Q: What does DD-PBE0 on HSE06 geometries give for Ba at the Hf position adjacent to Ti at the Hf position (Ba_Hf–Ti_Hf) in monoclinic hafnia in P2₁/c (charge -3, spin 1/2, about C1 symmetry, nucleus: Ba with 8 O at 2.39 to 3.37 Å, part of the defect, 3.64 Å from the atom with the most spin)?
A: The Ba-137 NQCC is 100 MHz and the N↑ − N↓ in the atom's Voronoi cell is 0.000 electrons.